First-principles data

r2SCAN+rVV10 predicts that AlCsO$_7$P$_2$ (P2$_1$/c, no. 14) has a formation energy of -2.76 eV atom⁻¹.
DFT-r2SCAN gives Li$_9$NS$_3$ (Pm$\bar{3}$m, no. 221) an effective mass of electrons of 0.39 m0.
DFT-HSE06 predicts that cubic double perovskite BiF$_6$NaRb$_2$ has a magnetization M of 0.00 μB/atom.
DFT-r2SCAN gives Au$_4$BaSb$_2$ (R$\bar{3}$m, no. 166) an average volume per atom of 24.7 Å³/atom.
DFT-r2SCAN gives Ca2AuIn (P4/mmm) a density of 6.29 g/cc, a signed distance to the hull of all other phases (positive above) of 30 meV atom⁻¹, an E$_{coh}$ per atom of 3.19 eV atom⁻¹ and a density of states at the Fermi level of 0.57 per eV per atom.
DFT-r2SCAN gives FeSi2 (P4/mmm) (remark: the magnetic order is undecided) a magnetization M of 0.05 μB/atom.
DFT-r2SCAN predicts that CaGa$_2$Pt$_2$ (I4/mmm, no. 139) has an average volume per atom of 19.0 Å³/atom.
DFT-r2SCAN gives AsLiPd$_2$ (Fm$\bar{3}$m, no. 225) an average volume per atom of 14.1 Å³/atom.
DFT-r2SCAN predicts that CoGeZr$_4$ (I422, no. 97) has a formation energy of -0.45 eV atom⁻¹.
r2SCAN+rVV10 predicts that Bi$_2$OTe$_2$ (R$\bar{3}$m, no. 166) has an average volume per atom of 27.8 Å³/atom.
PET-OMat, Reuss's bound at 300 K, on a structure that the potential relaxed and DFT didn't predicts that TbOs2SiC (Cmcm) has a MLFF Reuss bound on the bulk modulus at T = 300 K of 201.2 GPa.
DFT-r2SCAN predicts that LuMgPdPt (F$\bar{4}$3m, no. 216) has a width of the photon-energy range with indefinite permittivity of 0.00 eV, a C* (CIE L*C*h) of 20, a L* value of 87, a colour coordinate a* of -5, a b* of 19 and a minimum plasma frequency over polarization directions of 6.46 eV.